organosilicate glass (SiCOH) with one methyl group to three Si (modelled as Si30C10O55H30), reaction Si-O + H2 → Si-H + H-O of one molecule with one Si-O bond, at one 1.61 Å bond picked as typical, with the attacked Si bonded to 4 O, and the leaving O to 2 Si at an angle of 132° to the bond, with the molecule beside it, before it reacts by r²SCAN+rVV10 (remark: the glass is a bond-switching model) => leaving-group distance d(Si–O_lg) at the attacked Si 1.61 Å, d(Si–H) between the attacked atom and the attacking atom from the molecule 4.02 Å, distance between the attacking H of the molecule and the transferred H 0.75 Å, distance between the leaving O and the transferred H 3.71 Å
Zn2SiO4 (amorphous), reaction Si-O + H2O → Si-OH + H-O of one molecule with one Si-O bond, at one 1.62 Å bond picked for a low transition state, with the attacked Si bonded to 4 O, and the leaving O to 1 Si and 2 Zn at angles of 95° and 142° to the bond, with the molecule beside it, before it reacts by r²SCAN+rVV10 (remark: a learned potential made the glass; other bonds change too) => leaving-group distance d(Si–O_lg) at the attacked Si 1.63 Å, separation between the Si under attack and the incoming molecule's O 3.15 Å, interatomic distance between the reacting molecule's O and the migrating H 0.99 Å, distance between the leaving O and the transferred H 3.11 Å
SiO2 (amorphous), reaction Si-O + H2S → Si-SH + H-O of one molecule with one Si-O bond, at one 1.63 Å bond picked for a low transition state, with the attacked Si bonded to 4 O, and the leaving O to 2 Si at an angle of 117° to the bond, with the molecule beside it, before it reacts by r²SCAN+rVV10 (remark: a learned potential made the glass) => leaving-group distance d(Si–O_lg) at the attacked Si 1.63 Å, separation between the Si under attack and the incoming molecule's S 4.40 Å, interatomic distance between the reacting molecule's S and the migrating H 1.34 Å, distance between the leaving O and the transferred H 3.27 Å
methylated silica glass (SiCOH) with three Si atoms for every two methyl groups (simulation cell Si27C18O45H54), reaction Si-O + NH3 → Si-NH2 + H-O of one molecule with one Si-O bond, at one 1.63 Å bond picked for a low transition state, with the attacked Si bonded to 4 O, and the leaving O to 2 Si at an angle of 126° to the bond, with the molecule beside it, before it reacts by r²SCAN+rVV10 (remark: the glass is a bond-switching model) => leaving-group distance d(Si–O_lg) at the attacked Si 1.63 Å, separation between the Si under attack and the incoming molecule's N 3.91 Å, interatomic distance between the reacting molecule's N and the migrating H 1.02 Å, distance between the leaving O and the transferred H 3.39 Å
organosilicate glass (SiCOH) with one methyl group to each Si (modelled as Si22C22O33H66), reaction Si-O + HF → Si-F + H-O of one molecule with one Si-O bond, at one 1.63 Å bond picked for a low product, with the attacked Si bonded to 3 O and 1 C, and the leaving O to 2 Si at an angle of 135° to the bond, with the molecule beside it, before it reacts by r²SCAN+rVV10 (remark: the glass is a bond-switching model) => leaving-group distance d(Si–O_lg) at the attacked Si 1.66 Å, separation between the Si under attack and the incoming molecule's F 3.22 Å, interatomic distance between the reacting molecule's F and the migrating H 0.97 Å, distance between the leaving O and the transferred H 1.53 Å
a-SiO2 (1 OH per 6 Si, Si36O75H6 supercell), reaction Si-O + H2 → Si-H + H-O of one molecule with one Si-O bond, at one 1.62 Å bond picked as typical, with the attacked Si bonded to 4 O, and the leaving O to 2 Si at an angle of 131° to the bond, with the molecule beside it, before it reacts by r²SCAN+rVV10 (remark: the glass is a bond-switching model) => leaving-group distance d(Si–O_lg) at the attacked Si 1.61 Å, d(Si–H) between the attacked atom and the attacking atom from the molecule 2.93 Å, distance between the attacking H of the molecule and the transferred H 0.74 Å, distance between the leaving O and the transferred H 2.78 Å
amorphous Si2N2O, reaction Si-O + HBr → Si-Br + H-O of one molecule with one Si-O bond, at one 1.62 Å bond picked for a low transition state, with the attacked Si bonded to 2 O and 2 N, and the leaving O to 2 Si at an angle of 120° to the bond, at the transition state by r²SCAN+rVV10 (remark: a learned potential made the glass; the attacked bond doesn't fully break; a higher saddle may lie on the way) => leaving-group distance d(Si–O_lg) at the attacked Si 1.72 Å, separation between the Si under attack and the incoming molecule's Br 2.83 Å, interatomic distance between the reacting molecule's Br and the migrating H 1.85 Å, distance between the leaving O and the transferred H 1.06 Å
FSG (SiOF) with 7 at.% F (modeled as Si36F8O68), reaction Si-O + HF → Si-F + H-O of one molecule with one Si-O bond, at one 1.62 Å bond picked as typical, with the attacked Si bonded to 4 O, and the leaving O to 2 Si at an angle of 142° to the bond, with the molecule beside it, before it reacts by r²SCAN+rVV10 (remark: the glass is a bond-switching model) => leaving-group distance d(Si–O_lg) at the attacked Si 1.62 Å, separation between the Si under attack and the incoming molecule's F 5.84 Å, interatomic distance between the reacting molecule's F and the migrating H 0.94 Å, distance between the leaving O and the transferred H 5.89 Å
La2Si2O7 (amorphous), reaction Si-O + H2O → Si-OH + H-O of one molecule with one Si-O bond, at one 1.59 Å bond picked as typical, with the attacked Si bonded to 4 O, and the leaving O to 1 Si and 2 La at angles of 95° and 119° to the bond, in the product by r²SCAN+rVV10 (remark: a learned potential made the glass; other bonds change too; the attacked bond doesn't fully break) => leaving-group distance d(Si–O_lg) at the attacked Si 1.70 Å, separation between the Si under attack and the incoming molecule's O 1.78 Å, interatomic distance between the reacting molecule's O and the migrating H 2.78 Å, distance between the leaving O and the transferred H 0.99 Å
organosilicate glass (SiCOH) with 25% of its bridges as Si-CH2-Si (Si32C16O48H32 model), reaction Si-O + HCl → Si-Cl + H-O of one molecule with one Si-O bond, at one 1.63 Å bond picked for a low transition state, with the attacked Si bonded to 3 O and 1 C, and the leaving O to 2 Si at an angle of 130° to the bond, with the molecule beside it, before it reacts by r²SCAN+rVV10 (remark: the glass is a bond-switching model) => leaving-group distance d(Si–O_lg) at the attacked Si 1.63 Å, separation between the Si under attack and the incoming molecule's Cl 5.65 Å, interatomic distance between the reacting molecule's Cl and the migrating H 1.31 Å, distance between the leaving O and the transferred H 4.89 Å
HfSiO4 (amorphous), reaction Si-O + H2 → Si-H + H-O of one molecule with one Si-O bond, at one 1.59 Å bond picked for a low transition state, with the attacked Si bonded to 4 O, and the leaving O to 1 Si and 1 Hf at an angle of 103° to the bond, with the molecule beside it, before it reacts by r²SCAN+rVV10 (remark: a learned potential made the glass) => leaving-group distance d(Si–O_lg) at the attacked Si 1.59 Å, d(Si–H) between the attacked atom and the attacking atom from the molecule 3.82 Å, distance between the attacking H of the molecule and the transferred H 0.74 Å, distance between the leaving O and the transferred H 2.40 Å
phosphosilicate glass (PSG) with P:Si = 1:8 (Si32P4O74 model), reaction Si-O + H2 → Si-H + H-O of one molecule with one Si-O bond, at one 1.63 Å bond picked as typical, with the attacked Si bonded to 4 O, and the leaving O to 2 Si at an angle of 130° to the bond, with the molecule beside it, before it reacts by r²SCAN+rVV10 (remark: the glass is a bond-switching model) => leaving-group distance d(Si–O_lg) at the attacked Si 1.63 Å, d(Si–H) between the attacked atom and the attacking atom from the molecule 4.01 Å, distance between the attacking H of the molecule and the transferred H 0.75 Å, distance between the leaving O and the transferred H 3.27 Å
SiOₓ (amorphous, x = 1.5, cell formula Si44O66), reaction Si-O + HF → Si-F + H-O of one molecule with one Si-O bond, at one 1.63 Å bond picked as typical, with the attacked Si bonded to 3 O and 1 Si, and the leaving O to 2 Si at an angle of 146° to the bond, with the molecule beside it, before it reacts by r²SCAN+rVV10 (remark: the glass is a bond-switching model) => leaving-group distance d(Si–O_lg) at the attacked Si 1.66 Å, separation between the Si under attack and the incoming molecule's F 3.70 Å, interatomic distance between the reacting molecule's F and the migrating H 0.95 Å, distance between the leaving O and the transferred H 1.72 Å
MgSiO3 (amorphous), reaction Si-O + HF → Si-F + H-O of one molecule with one Si-O bond, at one 1.62 Å bond picked as typical, with the attacked Si bonded to 4 O, and the leaving O to 1 Si and 2 Mg at angles of 98° and 130° to the bond, in the product by r²SCAN+rVV10 (remark: a learned potential made the glass; other bonds change too) => leaving-group distance d(Si–O_lg) at the attacked Si 3.27 Å, separation between the Si under attack and the incoming molecule's F 1.62 Å, interatomic distance between the reacting molecule's F and the migrating H 3.38 Å, distance between the leaving O and the transferred H 0.97 Å
a-SiOCN containing 11 at.% H (Si40O40N18C10H14 cell), reaction Si-O + H2 → Si-H + H-O of one molecule with one Si-O bond, at one 1.63 Å bond picked as typical, with the attacked Si bonded to 2 O, 1 N and 1 C, and the leaving O to 2 Si at an angle of 126° to the bond, in the product by r²SCAN+rVV10 (remark: the glass is a bond-switching model; the attacked bond doesn't fully break) => leaving-group distance d(Si–O_lg) at the attacked Si 1.97 Å, d(Si–H) between the attacked atom and the attacking atom from the molecule 1.49 Å, distance between the attacking H of the molecule and the transferred H 1.97 Å, distance between the leaving O and the transferred H 0.99 Å
Al2SiO5 (amorphous), reaction Si-O + NH3 → Si-NH2 + H-O of one molecule with one Si-O bond, at one 1.66 Å bond picked as typical, with the attacked Si bonded to 4 O, and the leaving O to 1 Si and 2 Al at angles of 106° and 116° to the bond, in the product by r²SCAN+rVV10 (remark: a learned potential made the glass; other bonds change too; the attacked bond doesn't fully break) => leaving-group distance d(Si–O_lg) at the attacked Si 1.74 Å, separation between the Si under attack and the incoming molecule's N 1.86 Å, interatomic distance between the reacting molecule's N and the migrating H 2.37 Å, distance between the leaving O and the transferred H 0.99 Å